Calculated properties

## scandium-doped wurtzite GaN (41.7% of cation sites), (0001) film, εxx = εyy = +2%, single SQS cell (Ga28Sc20N48)
DFT-PBEsol results
remark: not checked against measurements
longitudinal sound speed along c at open circuit: 6.41 km/s

## boron-doped wurtzite Al0.67Sc0.33N (16.7% of cation sites), (0001) film, εxx = εyy = +3%, single SQS cell (Al24Sc16B8N48)
DFT-r2SCAN results
remark: not checked against measurements
longitudinal sound speed along c at open circuit: 8.08 km/s